DFT results

We ran r2SCAN on hexagonal GaSi$_3$N$_5$ (No. 176) and found that its ΔE$_f$ is -1.02 eV atom⁻¹.
When triclinic TiInF$_6$ (No. 2) is calculated with r²SCAN+U, the ΔE$_f$ is -3.25 eV atom⁻¹.
We ran r²SCAN+rVV10 on triclinic NiMgGe$_3$As$_4$ (No. 2) and found that its ΔE$_f$ is -0.20 eV atom⁻¹.
We ran r2SCAN on A15 elemental chromium (spin polarisation off) and found that its ΔE$_f$ is 0.35 eV atom⁻¹.